Within r2SCAN+rVV10, isolated Li atom on free-standing monolayer h-BN with a four-atom hole (one N and its 3 neighbours) passivated by one H on each of its 6 rim atoms (in its adsorbed configuration) is found to have a Bader charge of Li of 0.21 e, a Hirshfeld moment of Li of 0.68 μB, a net spin moment of 1 μB and a shortest Li-N distance of 2.17 Å.
Within DFT (r2SCAN), amorphous La₂Si₂O₇ with one added Li atom (charge state +1, averaged over the lowest-energy site in each cell) (remark: a learned potential made the glass) is found to have a Bader charge of Li of 0.90 e and a net spin moment of 0 μB.
Li adatom on a free-standing 1H-MoS₂ monolayer with a nearest-neighbour S divacancy in the top layer (as adsorbed, bottom-side approach) was studied in r2SCAN+rVV10, where its Bader charge of Li equals 0.91 e, its Hirshfeld moment of Li equals 0.00 μB, its net spin moment equals 1 μB, its shortest Li-S distance equals 2.37 Å and its shortest Li-Mo distance equals 3.03 Å.
Li interstitial at the (111) intrinsic stacking fault in cubic ZnTe (#216) (q = +1) was studied in DFT (r2SCAN), where its Bader charge of Li (on the lowest site in the fault) equals 0.90 e, its distance from Li to its nearest atom (on the lowest site in the fault) equals 2.857 Å, its Bader charge of Li (far from the fault) equals 0.89 e and its distance from Li to its nearest atom (far from the fault) equals 2.779 Å.